crystal  case  method  remark  result
a-SiBH (atomic ratio Si:B:H = 39:45:16, 1.946 g/cc)  -  r2SCAN+rVV10  a learned potential made the glass; this method failed its lab check; its conductivities tend to be low  Allen-Feldman thermal conductivity (600 K) 0.584 W/(m K)
amorphous tin zinc indium oxide (Zn/(Sn+Zn+In) = 0.4, In/(Sn+Zn+In) = 0.13)  -  r2SCAN+rVV10  a learned potential made the glass  density 6.28 g/cm³
amorphous SrTiO3  Zr on Ti's site, mean over sites  r²SCAN  the same calculation in HSE06 failed its lab check; a learned potential made the glass  transition level above valence band (+1/0) 0.18 eV; transition level above valence band (0/-1) 3.43 eV
a-Al₀.₅₁Si₀.₃₉K₀.₁Ox  -  r2SCAN with HSE06's shift  a learned potential made the glass  calculated Tauc gap 6.051 eV; refractive index at 633 nm 1.531
a-Zr₀.₅₄La₀.₃₁Hf₀.₁₅Ox  -  r2SCAN+rVV10  a learned potential made the glass  harmonic heat capacity (500 K) 0.434 J/(g K); harmonic heat capacity (600 K) 0.446 J/(g K)
amorphous LaAlO3  C on O's site, mean over sites  HSE06  this method failed its lab check; a learned potential made the glass  effective correlation energy U (charge +1) 0.80 eV; effective correlation energy U (charge 0) -0.18 eV; effective correlation energy U (charge -1) 0.25 eV
Fe₀.₅₅Co₀.₂₄B₀.₁₆Ta₀.₀₅ amorphous alloy  -  r²SCAN  a learned potential made the glass  harmonic heat capacity (100 K) 0.210 J/(g K); harmonic heat capacity (150 K) 0.293 J/(g K); harmonic heat capacity (200 K) 0.341 J/(g K); harmonic heat capacity (250 K) 0.371 J/(g K); harmonic heat capacity (300 K) 0.390 J/(g K); harmonic heat capacity (400 K) 0.412 J/(g K)
a-Ta₀.₆₁Bi₀.₃₉Ox  -  r2SCAN+rVV10  a learned potential made the glass  electronic dielectric constant 4.69; static dielectric constant 27.5